Simulation summary

compound  case  method  Bader charge on Rh in the ground state [e]  Bader charge of Rh with the core hole (hole charge included) [e]
bare Rh(111) slab  surface Rh atom (bonded to 9 Rh, and to O of the adsorbate; 0.1 Å above the adsorbate-free surface's top heavy atom) beside intact adsorbed SO2, coverage 1.01 per nm²  r2SCAN on r2SCAN+rVV10 geometries  0.17  0.03